## Hf2InC MAX phase, -1% uniaxial strain parallel to [1-100]
vdW-DF2 results
density of states within about 0.2 eV of the Fermi level: 0.254 states/eV per atom